[rev-vdW-DF2] Ru(C2H4)Cp(CO)2 adsorbed on Ru(0001): intramolecular Ru–O bond length of the adsorbed species = 2.24 angstrom, r_max(C–O), adsorbate-internal bonds = 1.25 angstrom